First-principles data

When Co2NiPtCu6 (Pm) is calculated with hybrid DFT (HSE06), the near-Fermi-level density of states (DOS, window half-width ≈ 0.4 eV) is 0.296 states/eV per atom, the spin polarization near the Fermi level is -18.43 % and the largest local spin magnetic moment μ$_{spin}$ is 2.152 μ_B.